Computed values

Formula, Space group, Case, Method, Result
CsK4CuO2Se, P4/mmm, +1.5% uniaxial strain along [001], r²SCAN+D3(BJ)-ATM, "calculated direct gap E_g,dir 1.468 eV"
lithium niobite (LiNbO2), -, ε_biax = -2% in the (10-10) plane, HISS, "calculated direct gap E_g,dir 2.550 eV; strain energy 9.881 meV per atom; average of the two in-plane principal stresses (tension taken as positive) -8.749 GPa"
tetragonal CaH4KRb, I4mm, -, OFR2, "calculated direct gap E_g,dir 3.607 eV"
PbSnS2, P63mc, -, HSE06 hybrid DFT, "calculated direct gap E_g,dir 1.958 eV"
trigonal BiCs3Nb2O9, P-3m1, -, B3PW91, "calculated direct gap E_g,dir 2.034 eV"
orthorhombic AsGa3NP, Imm2, lattice fixed to that of Al3NPAs, r²SCANh, "calculated direct gap E_g,dir 0.804 eV"
cubic AgBaBiSr, F-43m, "(111) in-plane biaxial strain of +4.5%, no out-of-plane cell relaxation", HSE06 hybrid DFT, "calculated direct gap E_g,dir 0.449 eV; strain energy 27.34 meV per atom; average of the two in-plane principal stresses (tension taken as positive) 2.465 GPa"
monoclinic ordered In0.5Ga0.5S0.5Se0.5, Cm, ε_biax = -2.25% in the (001) plane, HSE06+D3(BJ), "calculated direct gap E_g,dir 2.555 eV"
rhombohedral Cd3Pb2STe4, R3m, lattice fixed to that of Cd3Hg2STe4, r2SCAN meta-GGA, "calculated direct gap E_g,dir 1.029 eV"
LaAlB2O6, R-3, -, HSE06 hybrid DFT, "calculated direct gap E_g,dir 7.136 eV"
Cu2CdSiSTe2Se, Cm, +2.4% shear strain between [100] and [010], HSE06 hybrid DFT, "calculated direct gap E_g,dir 1.266 eV; strain energy 0.712 meV per atom; shearing stress 0.386 GPa"
monoclinic Pb3Se5Zn2, C2/m, lattice fixed to that of Pb3Zn2S5, HSE06 hybrid DFT, "calculated direct gap E_g,dir 0.624 eV"